First-principles data

Q: What does one-shot HSE06 on r²SCAN+rVV10 orbitals and geometries give for a free-standing (100) film of 5 cation layers cut from cubic (Fm-3m) ZrO2 (bare, held to its symmetry) (remark: not checked against measurements; keeps its phase only while its symmetry is held; the k-mesh can miss a band edge)?
A: The mean electron affinity χ of the two faces, referenced to the bulk conduction band minimum is 3.56 eV.

Task: estimate the HSE06 on r²SCAN+rVV10 geometries result for a free-standing (111) film of 3 cation layers cut from monoclinic (P21/c) Hf0.5Zr0.5O2 (Hf and Zr in alternate planes, in-plane lattice relaxed, with areas as cut, bare) (remark: not checked against measurements; the k-mesh can miss a band edge).
Answer: mean electron affinity χ of the two faces, referenced to the bulk conduction band minimum 2.63 eV

Task: estimate the r²SCAN+rVV10 result for an unsupported (101) nanosheet comprising 5 cationic layers of orthorhombic Pbcn-HfO$_2$ (indexed with a = 4.9 Å, b = 5.7 Å, c = 5.2 Å, no adsorbates) (remark: not checked against measurements; the k-mesh can miss a band edge).
Answer: mean electron affinity χ of the two faces, referenced to the bulk conduction band minimum 1.36 eV